Ni2O7Sr4 (C2/m) | r²SCAN+U | bulk modulus 113 GPa
Ir2O6Os (P42/mnm) | DFT-r2SCAN | bulk modulus 300 GPa
half-Heusler LiMgP (F-43m) | DFT-r2SCAN | bulk modulus 57 GPa
CdIr2Pt2Th5 (P2/m) | DFT-r2SCAN | bulk modulus 118 GPa
Mg2ScN2H (P-3m1) | DFT-r2SCAN | bulk modulus 104 GPa
F12FeMn3V2 (Cmm2) | r²SCAN+U | bulk modulus 100 GPa
Mn4Fe (I4/m) | DFT-r2SCAN | bulk modulus 99 GPa
GePd2Sc (Fm-3m) | DFT-r2SCAN | bulk modulus 141 GPa
Fe5Ge2Mn (I4/mmm) | DFT-r2SCAN | bulk modulus 147 GPa
C14 Be2Fe (P63/mmc) | DFT-r2SCAN | bulk modulus 154 GPa
Cr2SeS (P-6m2) | DFT-r2SCAN | bulk modulus 84 GPa
β-InSe (P63/mmc) | r²SCAN+rVV10 | bulk modulus 28 GPa; vs experiment: InSe (phase not stated): bulk modulus = 24 GPa
Cl6FeW (Pmma) | r²SCAN+U+rVV10 | bulk modulus 16 GPa
In2Pt7Y (I4/mmm) | DFT-r2SCAN | bulk modulus 157 GPa
CoRuS4 (P21/c) | DFT-r2SCAN | bulk modulus 141 GPa
FeO (C2/c) | r²SCAN+U | bulk modulus 165 GPa; vs experiment: FeO (wüstite, Fm-3m): bulk modulus = 153 GPa (298 K, isothermal, K' fixed at 4)
Na15Sn4ReO18F2 (P-1) | r²SCAN+rVV10 | bulk modulus 81 GPa
BeCl4Li2 (I-4) | DFT-r2SCAN | bulk modulus 20 GPa
LaPdSb (P63mc) | DFT-r2SCAN | bulk modulus 83 GPa
α-Co2P2O7 (P21/c) | r²SCAN+U | bulk modulus 131 GPa
Sr2YMn2FeO9 (P21/c) | r²SCAN+U | bulk modulus 182 GPa
AlO4Sb (Cmmm) | DFT-r2SCAN | bulk modulus 226 GPa
Ag6MgMo10O33 (P1) | r²SCAN+U | bulk modulus 50 GPa
La2O3 (Pbcn) | DFT-r2SCAN | bulk modulus 124 GPa; vs experiment: La2O3 (A-type hexagonal, P-3m1): bulk modulus = 113 GPa